Formula & Symmetry & System & Method & Result \\
\hline
triclinic C17H10ClF4N3 & P-1, no. 2 & - & r2SCAN+rVV10 & mh* (2° from b) 5.4 m₀ \\
Li2LaCeF8 & I-4 & - & r2SCAN+U & Ce 4f electron count per atom (filled states) 1.2; barycentre of the filled part of the Ce 4f band referenced to the valence band edge Ev -0.32 eV; F 2p electron count per atom (filled states) 5.6; barycentre of the filled part of the F 2p band referenced to the valence band edge Ev -5.47 eV \\
rhombohedral MgMn(CO3)2 & R-3, no. 148 & - & r2SCAN+U & B0 115 GPa \\
Mn2P2O7 & P21/c & - & r2SCAN+U & Mn 3d electron count per atom (filled states) 5.2; barycentre of the filled part of the Mn 3d band referenced to the valence band edge Ev -2.27 eV; P 3p electron count per atom (filled states) 0.9; barycentre of the filled part of the P 3p band referenced to the valence band edge Ev -6.45 eV; O 2p electron count per atom (filled states) 4.9; barycentre of the filled part of the O 2p band referenced to the valence band edge Ev -4.32 eV \\
Sr2YPt4Ge3 & P-4m2 & - & r2SCAN & unscreened Drude plasma frequency ħω_p 3.62 eV; lowest bare plasma energy over all polarisations 2.89 eV; lowest plasmon energy 13.87 eV; negative of the ratio of the real to the imaginary part of the permittivity at 633 nm 0.18; solar absorptance of an opaque sample 45 %; T_vis of a 10 nm film 42 % \\
tetragonal CaNi2GeP & I4mm, no. 107 & - & r2SCAN & average interband ε₂ between 800 and 2500 nm 21 \\
rhombohedral Li8NpO6 (lithium neptunium oxide) & R-3, no. 148 & 237Np Mössbauer spectroscopy & r2SCAN & Np IS vs. NpAl2 -11 mm/s \\
monoclinic intermetallic GaSn2 & C2/m, no. 12 & - & r2SCAN & volume 24.8 A^3/atom \\